| formula | space group | system | theory | remark | result |
|---|---|---|---|---|---|
| CoTeO3 | Pnma | (001) surface, 5.3 Å film | DFT (r2SCAN) | not the ground state | EA 3.59 eV |
| NbCoGe | Pnma, #62 | - | r2SCAN+rVV10+SOC | - | N(E) within ~0.4 eV of E_F 0.527 states/eV per atom |
| TeOS | P21/m, #11 | - | HSE06+D3 | - | lattice constant a 4.437 angstrom; lattice constant b 3.533 angstrom; lattice constant c 7.517 angstrom; ρ_calc 4.984 g cm⁻³; mean NN distance 2.101 angstrom; mean separation ⟨d⟩ between sulfur and its 2 closest neighbors 2.474 angstrom |
| B19 TiAu | Pmma | Hf substituting for Ti, 1 in 16 | DFT (PBEsol) | - | N(E) within ~0.4 eV of E_F 1.055 states/eV per atom; spin polarisation in the vicinity of the Fermi level 8.78 %; total spin magnetic moment of the cell 8.477 μB; largest atomic spin magnetic moment 0.566 μB |
| In4N2AsSb | Pmm2, #25 | S-on-As substitution (SAs), 1 out of 4 | DFT (r2SCAN) | - | substitution energy E_sub -1.12 eV |
| Ba2LaTi3O9 | P2/m, #10 | Nb-on-Ti substitution (NbTi) (site 2 of 2), 1 out of 6 | r2SCAN+D3(BJ) | - | substitution energy E_sub 1.84 eV |
| SrLaNiO4 | I4mm, #107 | (100) face, 5.7 Å thin film | DFT (PBEsol) | doubtful | vacuum work function 3.87 eV |
| ordered In0.25Ga0.75P0.5As0.5 | Cm, #8 | (010) face, 8.0 Å thin film | DFT (r2SCAN) | - | γ_surf 0.73 J/m2 |
| MnIr4 | I4/m | (110) surface, 12.7 Å film | DFT (PBEsol) | not the ground state | vacuum work function 5.16 eV |
| Ag4SnSe5 | I4/m | neutral Ag-on-Sn antisite, 40-atom cell | hybrid DFT (HSE06) | - | N(E) within ~0.4 eV of E_F 0.366 states/eV per atom |
| ordered B2CSe0.5S0.5 | I-4, #82 | - | LAK | - | median energy of optical excitations 7.667 eV; excess enthalpy over a mechanical mixture of I-42d B2CS and I-42d B2CSe 15.42 meV/atom |
| Sc4SbTe3 | C2/m, #12 | I-on-Te substitution (ITe) (site 1 of 2), 1 out of 18 | hybrid DFT (HSE06) | - | substitution energy E_sub 1.38 eV |